DFT results

At the DFT-PBE level, ZrAgS2 (R3m) shows a lowest zone-centre optic mode frequency (negative when imaginary) of 39.22 cm-1.

According to PET-OMat-S (machine-learned potential), W2TaO8 (Amm2) has a lowest zone-centre optic mode frequency (negative when imaginary) of -35.57 cm-1.

According to DFT (LDA), AlInCdO4 (R3m) has a lowest zone-centre optic mode frequency (negative when imaginary) of 68.61 cm-1.

At the PET-OMAD-S (machine-learned potential) level, GaIn3Sb2P2 (Cmm2) (pressure: 1 GPa) shows a lowest zone-centre optic mode frequency (negative when imaginary) of 35.42 cm-1.

According to DFT-PBEsol, ZnMg3S3Se (Pmm2) (-2% (001) biaxial strain) has a lowest zone-centre optic mode frequency (negative when imaginary) of 52.59 cm-1, a direction-averaged optical dielectric constant of 4.744 and an isotropically averaged refractive index n(λ → ∞) of 2.178.

When unstrained H4NF (solid, P63mc) is measured, the refractive index is 1.315 (at 589 nm, hexagonal). At the DFT-r2SCAN level, H4NF (P6_3mc) (+0.5% (0001) biaxial strain) shows a lowest zone-centre optic mode frequency (negative when imaginary) of 56.56 cm-1, a direction-averaged optical dielectric constant of 1.739, an isotropically averaged refractive index n(λ → ∞) of 1.319 and a linear birefringence (e-ray index minus o-ray index) of 0.001.

According to PET-OMat-S (machine-learned potential), NiPd2RuSi4 (Pm) has a lowest zone-centre optic mode frequency (negative when imaginary) of 112.3 cm-1.

According to PBE+D3(BJ), rock-salt lanthanum arsenide (Fm-3m) ((001) in-plane biaxial strain of -3.6%, no out-of-plane cell relaxation) has a lowest zone-centre optic mode frequency (negative when imaginary) of 120.4 cm-1.

At the MACE-MPA-0+D3(BJ) (machine-learned potential) level, Ta2Mo2O11 (R-3m) (at 8 GPa) shows a lowest zone-centre optic mode frequency (negative when imaginary) of 48.63 cm-1.

According to MACE-MPA-0 (machine-learned potential), Zn3Cd2S3Se2 (R3m) has a lowest zone-centre optic mode frequency (negative when imaginary) of 30.26 cm-1.

According to MACE-MPA-0 (machine-learned potential), PtGe3Se3Te (P4/mmm) has a lowest zone-centre optic mode frequency (negative when imaginary) of -61.92 cm-1.

According to MACE-MPA-0+D3(BJ) (machine-learned potential), HfZrO4 (P-4m2) (+1.5% shear strain between [001] and [110]) has a lowest zone-centre optic mode frequency (negative when imaginary) of 69.33 cm-1.

At the PET-MAD-S 1.6 (machine-learned potential) level, YAgCs2Cl6 (P4/mmm) shows a lowest zone-centre optic mode frequency (negative when imaginary) of 28.59 cm-1.

At the MACE-MPA-0 (machine-learned potential) level, AlGa2ScSe6 (R3) shows a lowest zone-centre optic mode frequency (negative when imaginary) of 24.12 cm-1.

At the PBE+rVV10L level, Ru3ZrC (Pm-3m) (pressure: 4 GPa) shows a lowest zone-centre optic mode frequency (negative when imaginary) of 166.3 cm-1.

According to DFT-PBE, Sn2KAsBr2 (P-6m2) has a lowest zone-centre optic mode frequency (negative when imaginary) of 42.99 cm-1.

At the PET-OMat-S (machine-learned potential) level, Fe3GeS4O (P-6m2) shows a lowest zone-centre optic mode frequency (negative when imaginary) of -86.71 cm-1.

At the MACE-MPA-0 (machine-learned potential) level, SiGe (Pm) (under uniaxial strain of -1% in the [001] direction) shows a lowest zone-centre optic mode frequency (negative when imaginary) of 78.11 cm-1.

At the PET-OMat-S+D3(BJ) (machine-learned potential) level, InBi8LiTe14 (P2/m) shows a lowest zone-centre optic mode frequency (negative when imaginary) of 20.06 cm-1.

According to PET-OMat-S (machine-learned potential), ZnCdTe2 (P3m1) (-1.6% (0001) biaxial strain) has a lowest zone-centre optic mode frequency (negative when imaginary) of 34.85 cm-1.

According to rev-vdW-DF2, L12 SnPd3 (Pm-3m) (ε = +1% along [111], all other strain components zero) has a lowest zone-centre optic mode frequency (negative when imaginary) of 102.0 cm-1.

At the PET-MAD-S 1.6 (machine-learned potential) level, InNaBr4 (R-3m) shows a lowest zone-centre optic mode frequency (negative when imaginary) of -92.13 cm-1.

According to DFT (LDA), Zn2GeTe3 (P3m1) has a lowest zone-centre optic mode frequency (negative when imaginary) of 11.16 cm-1.

According to SevenNet-0 (machine-learned potential), NiCoIrSi6 (P3m1) has a lowest zone-centre optic mode frequency (negative when imaginary) of 34.27 cm-1.

According to Stillinger-Weber (force field), a sheet of MoSe2 (+1.5% biaxial strain in its plane) has a lowest zone-centre optic mode frequency (negative when imaginary) of 166.5 cm-1.

According to PET-OMat-S (machine-learned potential), Co2Pt3Al5 (Cmmm) has a lowest zone-centre optic mode frequency (negative when imaginary) of 33.19 cm-1.

According to DFT-PBEsol, CuAu-ordered Ga2PAs (P-4m2) has a lowest zone-centre optic mode frequency (negative when imaginary) of 85.37 cm-1.

According to MACE-MPA-0 (machine-learned potential), ZnSiN2 (zinc silicon nitride) (P3m1) (+1.5% (0001) biaxial strain) has a lowest zone-centre optic mode frequency (negative when imaginary) of 163.3 cm-1.

According to DFT-PBE, rock-salt TiN (Fm-3m) (+1.5% uniaxial strain along [001]) has a lowest zone-centre optic mode frequency (negative when imaginary) of 460.4 cm-1.

At the optB88-vdW level, Hf4Se7Te (Cm) shows a lowest zone-centre optic mode frequency (negative when imaginary) of 58.25 cm-1.

According to DFT-PBEsol, Sn2CaBaO6 (Fm-3m) has a lowest zone-centre optic mode frequency (negative when imaginary) of -198.0 cm-1.

At the DFT-PBEsol level, Ge3Sn (P6_3mc) shows a lowest zone-centre optic mode frequency (negative when imaginary) of 36.83 cm-1.